Within the RPA on the bulk modulus (on r2SCAN's orbitals), Hf3Zr2Ni2 in Cmmm is found to have a bulk modulus in the random-phase approximation of 121 GPa. Within a learned potential, Reuss's bound at 300 K, on a structure that the potential relaxed and DFT didn't, ScZr<sub>5</sub>N<sub>6</sub> in C2/m is found to have a K<sub>R</sub> (300 K, MLIP) of 256.9 GPa. Within r2SCAN meta-GGA, Y<sub>2</sub>Te<sub>3</sub> in Fddd is found to have a bulk modulus of 33 GPa. Within r2SCAN meta-GGA, NbV<sub>2</sub>O<sub>6</sub> in P1 is found to have a bulk modulus of 153 GPa. Within r2SCAN+U, Ti<sub>2</sub>VO<sub>5</sub> in Cmcm is found to have a bulk modulus of 189 GPa. Cu<sub>2</sub>NiSiO<sub>5</sub> in C2/m was studied in PBEsol+DMFT at 600 K, paramagnetic, where its maximum DMFT instantaneous local moment √⟨m_z²⟩ equals 1.92 Bohr magnetons, its largest long-time local moment (z component, paramagnetic DMFT) equals 1.89 Bohr magnetons and its DMFT band gap in the paramagnetic phase equals 3.21 eV. Ni2RhP in I-4 was studied in r2SCAN meta-GGA, where its heat of formation equals -0.42 eV per atom. Within HSE06 hybrid DFT, Cs<sub>2</sub>Rb<sub>5</sub>O<sub>2</sub>Br<sub>3</sub> in I4/mmm is found to have a calculated energy gap of 1.92 eV.